At the r²SCAN level, the Va_O-N_O associate in monoclinic HfO2 (#14) (defect charge +1, O sites with CN = 3 (host O–Hf 2.04–2.14 Å) and CN = 4 (host O–Hf 2.14–2.25 Å)) (remark: such values missed their lab check, which had only other elements; the frozen core may make Hf's shifts 10 to 20% too large) shows an initial-state Hf 4f BE shift vs. pristine bulk (one atom at 1.9 Å from the defect center, lower-valued of 2 distinct environments there) of -0.09 eV, an initial-state chemical shift of the hafnium 4f binding energy, referenced to the perfect lattice, for the atom with the higher value of 2 distinct kinds lying 1.9 Å from the centre of the defect of 0.00 eV, an initial-state shift in Hf 4f core-electron binding energy (ΔCEBE) from its perfect-crystal value, for a single atom 2.7 Å from the defect center of 0.10 eV, an initial-state shift in Hf 4f core-electron binding energy (ΔCEBE) from its perfect-crystal value, for a single atom 3.2 Å from the defect center of 0.26 eV, an initial-state shift in Hf 4f core-electron binding energy (ΔCEBE) from its perfect-crystal value, for a single atom 3.3 Å from the defect center of 0.44 eV and an initial-state shift in Hf 4f core-electron binding energy (ΔCEBE) from its perfect-crystal value, for a single atom 5.0 Å from the defect center of 0.43 eV. At the r²SCAN level, the H_i-Al_Hf associate in monoclinic ZrHfO4 (#7) (defect with net charge 0 in the polar orthorhombic polymorph, (001) planes occupied alternately by hafnium and zirconium) (remark: such values missed their lab check, which had only other elements) shows an initial-state shift in Hf 4f core-electron binding energy (ΔCEBE) from its perfect-crystal value, for a single atom 3.2 Å from the defect center of 0.17 eV, an initial-state shift in Zr 3d core-electron binding energy (ΔCEBE) from its perfect-crystal value, for a single atom 3.3 Å from the defect center of 0.13 eV, an initial-state shift in Hf 4f core-electron binding energy (ΔCEBE) from its perfect-crystal value, for a single atom 3.4 Å from the defect center of -0.21 eV, an initial-state shift in Zr 3d core-electron binding energy (ΔCEBE) from its perfect-crystal value, for a single atom 3.4 Å from the defect center of -0.23 eV and an initial-state shift in Zr 3d core-electron binding energy (ΔCEBE) from its perfect-crystal value, for a single atom 4.1 Å from the defect center of -0.08 eV. At the r²SCAN level, Va_O in tetragonal HfSiO4 (#141) (defect charge of 0) (remark: such values missed their lab check, which had only other elements; the frozen core may make Hf's shifts 10 to 20% too large) shows an initial-state shift in Hf 4f core-electron binding energy (ΔCEBE) from its perfect-crystal value, for a single atom 2.1 Å from the defect center of 0.19 eV and an initial-state shift in Hf 4f core-electron binding energy (ΔCEBE) from its perfect-crystal value, for a single atom 2.3 Å from the defect center of -0.12 eV.